At the DFT-r2SCAN level, the (01-14) surface plane of trigonal Rh2Au (space group P-3m1, no. 164) shows a surface energy σ of 1.8 J/m^2.
According to r²SCAN, with independent particles, cubic Tm4NiIn (space group F-43m, no. 216) has a thin-film extinction coefficient (k) at λ = 365 nm of 2.59 and a refractive index n of the film at 365 nm of 1.76.
According to DFT-r2SCAN, LiNbO3-type ZnTiO3 (space group R3c, no. 161) has a lattice thermal conductivity along the a axis at 300 K from the Boltzmann transport equation with r2SCAN of 5.12 W m-1 K-1, a BTE-calculated b-direction phonon thermal conductivity κ_ph at 300 K in r2SCAN of 5.12 W m-1 K-1, a lattice thermal conductivity along [001] at 300 K obtained by solving the BTE with r2SCAN force constants of 5.65 W m-1 K-1, a MFP below which phonons contribute 50% of κ_lat at 300 K (r²SCAN, BTE) of 33.6 nm, an isotopically pure average lattice thermal conductivity at 300 K (r2SCAN, BTE) of 5.33 W m-1 K-1 and a four-phonon scattering fraction for heat-carrying modes at 300 K from the Boltzmann transport equation with r2SCAN of 11.7 %.
At the AMSET without the carriers' screening of phonons (r²SCAN's bands fitted to HSE06's, with spin-orbit coupling) level, Zn2SiSe4 (space group I-4) (temperature: 600, bands: hse06, carriers: holes, doping: 19) shows an AMSET-calculated hole mobility μ_h at 600 K of 12 cm²/Vs, an AMSET-calculated p-type mobility at 600 K along the axis with the second-highest mobility of 13 cm²/Vs, a ratio of POP to total scattering rate for holes in the pristine crystal at T = 600 K of 94 %, an inverse hole lifetime due to polar phonons in the impurity-free crystal at 600 K of 161.0 per ps, a hole drift mobility μ computed using AMSET at a carrier density of 10¹⁹ cm⁻³ and 600 K of 10 cm²/Vs and a p-type conductivity at p = 10¹⁹ cm⁻³ and 600 K (AMSET) of 16 S/cm.
According to derived from AMSET without the carriers' screening of phonons (r²SCAN's bands fitted to HSE06's, with spin-orbit coupling), and from the phonons' Boltzmann equation (r²SCAN), CuGaSiSe4 (space group I-4) has a peak n-type ZT at 600 K with the lattice thermal conductivity scaled from 300 K of 0.122.
At the G0W0 from r²SCAN level, trigonal LiSb4Te7 (space group P3m1, no. 156) (start: r²SCAN) shows a Z(E_F) from r2SCAN-based G0W0 of 0.717, a band narrowing at E_F from r2SCAN to G0W0 of -2 % and an occupied band width W_occ (G0W0 starting from r²SCAN) of 5.80 eV.
At the r²SCANh level, AgScSe2 (space group P3m1) shows a magnetic moment per atom of 0.0 μ_B/atom.
At the r²SCAN+rVV10 level, orthorhombic LiLa3Se4 (space group Cmmm, no. 65) shows a magnetic moment per atom of 0.0 μ_B/atom.
According to DFT-HSE06, tetragonal Mg2NF (space group I41/amd, no. 141) has a computed direct band gap of 3.70 eV.
At the DFT-r2SCAN level, the (041) surface plane of orthorhombic CaIrSn2 (space group Cmcm, no. 63) shows a surface energy σ of 0.9 J/m^2.
At the Monte Carlo on r²SCAN's valleys level, monoclinic RhAs2 (space group P21/c, no. 14) (bands: r2scan, direction: fastest, kelvin: 300, field: 100, length: 50) shows an electron v_d,max of 0.46 10⁷ cm/s, a field E at which electron v_d reaches 90% of v_max of 87 kV/cm, an electron drift velocity v_d at E = 100 kV/cm of 0.42 10⁷ cm/s, an average carrier energy for electrons under a 100 kV/cm applied field of 0.130 eV, a mean electron velocity over the first 50 nm of travel (E = 100 kV/cm) of 0.45 10⁷ cm/s and an electron mobility parallel to the electric field (Monte Carlo) of 320 cm²/Vs.
At the r²SCAN+rVV10 level, triclinic Au2ThF8 (space group P-1, no. 2) shows a lattice thermal conductivity along the a axis at 300 K from the Boltzmann transport equation with r2SCAN of 2.20 W m-1 K-1, a BTE-calculated b-direction phonon thermal conductivity κ_ph at 300 K in r2SCAN of 1.48 W m-1 K-1, a lattice thermal conductivity along [001] at 300 K obtained by solving the BTE with r2SCAN force constants of 2.65 W m-1 K-1, a MFP below which phonons contribute 50% of κ_lat at 300 K (r²SCAN, BTE) of 13.7 nm, an isotopically pure average lattice thermal conductivity at 300 K (r2SCAN, BTE) of 2.53 W m-1 K-1 and a four-phonon scattering fraction for heat-carrying modes at 300 K from the Boltzmann transport equation with r2SCAN of 11.9 %.